Computed values

crystal & symmetry & method & ionization energy [eV] \\
\hline
LaLi$_3$As$_2$ (0001) surface & P$\bar{3}$m1, #164 & r2SCAN & 3.32 \\
C$_2$O$_7$S (001) surface & C2, #5 & r2SCAN+rVV10 & 7.94 \\
Zr$_2$CuN$_3$ (10$\bar{1}$0) surface & P6$_3$/mmc, #194 & r2SCAN & 4.21 \\
In$_2$BiO$_3$F$_3$ (131) surface & P2$_1$/c, #14 & r2SCAN+rVV10 & 7.08 \\